Simulation summary

crystal	symmetry	system	functional	remark	E_form [eV]
intermetallic Ag₁₄GaSn	#38	neutral silver vacancy (V_{Ag}) (site 5 of 7), 32-atom cell, from the pure elements	SG4	doubtful: it includes the strain energy of another functional's geometry	1.29
niobium gold carbide Nb₂AuC	#166	neutral niobium vacancy (V_{Nb}), 28-atom cell, from the pure elements	HSE06	doubtful: it includes the strain energy of another functional's geometry	3.83
Zr₆NO	#148	neutral zirconium vacancy (V_{Zr}), 32-atom cell, from the pure elements	BLYP	doubtful: it includes the strain energy of another functional's geometry	2.45
Ga₆Al₂P₇Sb	#1	neutral phosphorus vacancy (V_{P}) (site 5 of 7), 32-atom cell, from the pure elements	HSE06	doubtful: it includes the strain energy of another functional's geometry	3.64
Mo₄S₃Se₂Te₃	#6	neutral molybdenum vacancy (V_{Mo}) (next to 4 S and 2 Te), 24-atom cell, from the pure elements	PBEsol	doubtful: it includes the strain energy of another functional's geometry	4.75
Ba2MgAu4Zn3	P-4m2	neutral Au vacancy (site 3 of 3), 30-atom cell, from the pure elements	r²SCAN+D3(BJ)	-	1.85
Ge₇SSe₅Te	#8	neutral germanium on the selenium site (Ge_{Se}) (site 3 of 5), 42-atom cell, from the pure elements	MACE-MPA-0 (machine-learned potential)	-	1.20
La5Si2Sb	Fmmm	neutral Sb vacancy, 32-atom cell, from the pure elements	HSE06	doubtful: it includes the strain energy of another functional's geometry	4.04